triclinic Ca$_{2}$Mg$_{4}$SSe$_{5}$ in P-1 by PET-OMat-S+D3(BJ) (machine-learned potential) -> G$_{Hill}$ 41.46 GPa, polycrystalline Young's modulus (Hill) 101.7 GPa, Γ-point frequency of the computational cell's topmost phonon branch 314.5 1/cm, mixing enthalpy with respect to C2/m Mg$_{6}$SSe$_{5}$ and C2/m Ca$_{6}$SSe$_{5}$ 27.18 meV per atom, Poisson's ratio (Voigt–Reuss–Hill average) 0.227, v$_{L}$ (polycrystal) 5.468 km/s
orthorhombic CGe$_{7}$ in Pmm2 by PET-OMat-S (machine-learned potential) -> G$_{Hill}$ 49.11 GPa, polycrystalline Young's modulus (Hill) 119.0 GPa, Poisson's ratio (Voigt–Reuss–Hill average) 0.212, estimated Vickers hardness (empirical correlation) 7.416 GPa, v$_{L}$ (polycrystal) 5.040 km/s, transverse acoustic velocity v$_{T}$ in polycrystalline form 3.048 km/s
tetragonal Na$_{2}$Mg$_{2}$AsSb in P4mm by PET-OMat-S (machine-learned potential) -> G$_{Hill}$ 17.15 GPa, polycrystalline Young's modulus (Hill) 43.14 GPa, elastic stiffness coefficient c$_{11}$ 64.96 GPa, elastic stiffness coefficient c$_{12}$ 7.55 GPa, elastic stiffness coefficient c$_{13}$ 16.72 GPa, elastic stiffness coefficient c$_{33}$ 54.83 GPa
rhombohedral Cd$_{6}$ZnS$_{2}$Se$_{5}$ in R3m by Stillinger-Weber (force field) -> G$_{Hill}$ 33.16 GPa, polycrystalline Young's modulus (Hill) 83.45 GPa, elastic stiffness coefficient c$_{11}$ 107.9 GPa, elastic stiffness coefficient c$_{12}$ 36.31 GPa, elastic stiffness coefficient c$_{13}$ 31.33 GPa, elastic stiffness coefficient c$_{33}$ 104.4 GPa
rhombohedral Rh$_{4}$Sb$_{3}$AsSe$_{4}$ in R3 by SevenNet-l3i5+D3(BJ) (machine-learned potential) -> G$_{Hill}$ 38.13 GPa, polycrystalline Young's modulus (Hill) 103.7 GPa, Γ-point frequency of the computational cell's topmost phonon branch 219.4 1/cm, mixing enthalpy with respect to P213 RhSbSe and P213 RhAsSe 10.34 meV per atom, Poisson's ratio (Voigt–Reuss–Hill average) 0.360, v$_{L}$ (polycrystal) 4.543 km/s
orthorhombic Al$_{4}$PAs$_{3}$ in Pmm2 by DFT (PBEsol) -> G$_{Hill}$ 41.02 GPa, polycrystalline Young's modulus (Hill) 104.3 GPa, Poisson's ratio (Voigt–Reuss–Hill average) 0.271, estimated Vickers hardness (empirical correlation) 6.193 GPa, v$_{L}$ (polycrystal) 6.206 km/s
tetragonal Nb$_{3}$C$_{2}$ in P4/mbm by MACE-MPA-0 (machine-learned potential) -> G$_{Hill}$ 123.1 GPa, polycrystalline Young's modulus (Hill) 323.2 GPa, elastic stiffness coefficient c$_{11}$ 431.6 GPa, elastic stiffness coefficient c$_{12}$ 243.3 GPa, elastic stiffness coefficient c$_{13}$ 179.0 GPa, elastic stiffness coefficient c$_{33}$ 517.0 GPa
Cd2YAsO6 in R3 by MACE-MPA-0 (machine-learned potential) -> G$_{Hill}$ 68.34 GPa, polycrystalline Young's modulus (Hill) 177.0 GPa, elastic stiffness coefficient c$_{11}$ 268.8 GPa, elastic stiffness coefficient c$_{12}$ 119.0 GPa, elastic stiffness coefficient c$_{13}$ 91.91 GPa, elastic stiffness coefficient c$_{33}$ 184.5 GPa